r²SCAN+U run on Na2CuFe2O6 [#5] finished: volume = 11.2 Å³/atom
r²SCAN+U+rVV10 run on ScTi8Cl18 [P2/m] finished: volume = 22.9 Å³/atom